First-principles data

With PBE, we obtain for the (111) surface of bcc Fe (space group Im-3m) (7.4 Å film) a mean NN distance of 2.396 Å, a geometric slab thickness excluding atomic radii of 6.378 Å and a shortest interatomic distance of 2.369 Å.